Simulation summary

Crystal  Symmetry  Theory  Result
CaNiF4  C2/c  r2SCAN+U  largest magnetic moment from the spin density integrated over an atomic sphere 1.72 μ_B; total energy of the lowest non-AM ordering minus that of the lowest AM ordering -0.5 meV per magnetic atom
SrCaNiWO6  Pc  r2SCAN+U  largest magnetic moment from the spin density integrated over an atomic sphere 1.71 μ_B; total energy of the lowest non-AM ordering minus that of the lowest AM ordering -9.3 meV per magnetic atom
CsTlCuCl4  P21/m  r2SCAN+U+rVV10  largest magnetic moment from the spin density integrated over an atomic sphere 0.59 μ_B
monoclinic Lu3IrO7  #11  r2SCAN  largest magnetic moment from the spin density integrated over an atomic sphere 0.80 μ_B; total energy of the lowest non-AM ordering minus that of the lowest AM ordering -2.7 meV per magnetic atom